Computed values

r2SCAN+rVV10 predicts that the reaction SiF4(g) → SiF3* + F* (dissociative adsorption) at two bonded surface atoms (bare Si and bare Si) on otherwise H-covered Si(110) (1.25 nm² cell) has a surface-normal dipole of the simulation cell at the TS minus that of the surface before reaction (positive outwards) of -0.29 e Å, a Hirshfeld (stockholder) charge of the reacting F atom in the transition structure of -0.10 e and a change in the cell's outward dipole (with the products adsorbed, from the surface before the step) of -0.30 e Å.
r2SCAN+rVV10 gives the etch step (*CH2)(*O)2SiF + HF(g) → (*CH2)(*O)SiF2 + *OH (HF breaking the Si-O back bond; CH2 in place of one of the site's O neighbours) on single-silanol-terminated (101) surface of α-cristobalite SiO<sub>2</sub> with a hydroxyl density of 4.9 nm⁻² (simulation cell of 1.63 nm²) a dipole change Δμ per cell along the outward surface normal (adsorbed-product state minus starting surface) of -0.02 e Å.